Calculated properties

GGA-PBE predicts that Al4SbAs3 (P-43m) has a calculated band-gap energy of 0.75 eV.
When unstrained InP (sphalerite, F-43m) is measured, the band gap is 1.35 eV (at Γ). PBEsol+D3(BJ) gives ZB indium phosphide (biaxially strained by +0.5% in the (001) plane) a calculated band-gap energy of 0.69 eV.
GW (G0W0@PBE) predicts that rubidium hydride (Fm-3m) (cell parameters taken from KH) has a calculated band-gap energy of 5.02 eV.
GGA-PBEsol predicts that H2Cd2SiO5 (Imm2) (cell parameters taken from H2Zn2SiO5) has a calculated band-gap energy of 2.00 eV.
HSE06@PBE predicts that Ga3AlP3As (Cm) has a calculated band-gap energy of 2.11 eV.
In the lab, unstrained ZnS (4H, P63mc) shows a band gap of 3.85 eV. r²SCAN predicts that 4H-zinc sulfide (biaxially strained by -0.75% in the (0001) plane) has a calculated band-gap energy of 2.78 eV.
Experimentally, Mg0.5Zn0.5O (alloy) has a band gap of 4.5 eV (film, metastable solid solution). GW (G0W0@PBE) gives MgZnO2 (R3m) (+2.4% biaxial strain in the (0001) plane) a calculated band-gap energy of 3.28 eV.
GGA-PBE predicts that Al4P3As (Amm2) (biaxially strained by -1% in the (001) plane) has a calculated band-gap energy of 1.25 eV.
In the lab, PbS (Fm-3m) shows a band gap of 0.41 eV (cubic, 298 K). GW (G0W0@LDA) gives B1 lead sulfide a calculated band-gap energy of 0.87 eV.
When Pd2Si (P-62m) at ambient pressure is measured, the band gap is 0 eV (a metal, no gap). GGA-PBEsol gives palladium silicide (P63/mmc) (under 4.5 GPa pressure) a calculated band-gap energy of 0.00 eV.
DFT-LDA gives Fe3CoMn3 (Cm) ((100) plane strained biaxially by +1%, remaining dimensions unchanged) (remark: doubtful) a calculated band-gap energy of 0.00 eV.
PBE+D3 gives Mg5CdO6 (C2/m) (biaxially strained by +1.5% in the (001) plane) a calculated band-gap energy of 2.82 eV.